First-principles data

interstitial H near the interface of Al2O3 on In0.5Ga0.5As(110), 0.3 Å into the amorphous Al2O3 from interface 2, the lower (110) face of In0.5Ga0.5As against Al2O3, bonded to 1 As at charge +1, bonded to 1 Al + 1 Ga at charge -1 by HISS (remark: one site in one model; includes a wider rearrangement of the stack; the same calculation in HSE06 missed its lab check) → defect transition level (+1/-1) above EV of In0.5Ga0.5As 0.74 eV